Compound, Symmetry, System, Functional, Result, lab value
C40 CrSi2, P6222, at 3 GPa, r2SCAN, relative change in volume ΔV/V_0 -1.319 %, -
ε-FeSi, P213, at 8 GPa, PBE, a-axis length 4.398 Å; D_calc 6.552 g cm⁻³; average nearest-neighbor distance ⟨d_NN⟩ 2.258 Å; minimum first-shell coordination distance d_min of Fe 2.258 Å; maximum distance from Fe to its first-shell neighbors 2.698 Å; relative change in volume ΔV/V_0 -3.306 %, "FeSi (P213) at ambient pressure: a = 4.483 Å, density = 6.162 g/cm³ (X-ray)"
B20 ruthenium monosilicide, -, -, PET-OMat-S (machine-learned potential), incompressibility 192 GPa, -
MnFePtCo, "Pmmm, no. 47", -, rSCAN, net spin moment 0.00 μB/atom, -